We ran r²SCAN+rVV10 on Cl1 I2 Pu1 [Immm] and found that its field gradient Vzz (I) is -18.3 ×10²¹ V/m², its field gradient's asymmetry (I) is 0.18, its quadrupole coupling size (I) is 304 MHz, its highest NQR line (I) is 90.8 MHz, its field gradient Vzz (Cl) is 5.06 ×10²¹ V/m² and its field gradient's asymmetry (Cl) is 0.04.
We ran r2SCAN on intermetallic RuIr₄Ga₅ [P4/mmm] and found that its field gradient Vzz (Ru) is 4.50 ×10²¹ V/m², its field gradient's asymmetry (Ru) is 0.00, its quadrupole coupling size (Ru) is 50.0 MHz and its highest NQR line (Ru) is 15.0 MHz.